DFT results

| crystal | space group | theory | result |
|---|---|---|---|
| Y2RhH2 | I4/mmm | phonons alone in PBEsol, at 300 K | mean free path of electrons at 300 K 14.8 nm |
| BeSO4 (anhydrous beryllium sulfate) | P-43n, #218 | HSE06, on the structure from r²SCAN+rVV10, of the electrons alone, at long wavelengths | refractive index in HSE06 1.427; birefringence in HSE06 0.000 |
| RbKWO4 | C2/m | DFT-r2SCAN | density 4.57 g/cm³; energy above competing phases 6 meV/atom; cohesive energy 5.35 eV/atom |
| KW2O6 | P4/mmm, #123 | DFT-r2SCAN | mean linear thermal expansion at 300 K in the full quasi-harmonic approximation by r2SCAN 4.9 10⁻⁶/K; share of the other modes' expansion at 300 K that stiffening modes cancel, by r2SCAN 4 % |